Formula	Space group	System	Theory	Density of states within about 0.4 eV of the Fermi level [states/eV per atom]
NbNi2	I4/mmm	neutral Ni antisite on the Nb site, 27-atom host supercell	r²SCAN	0.686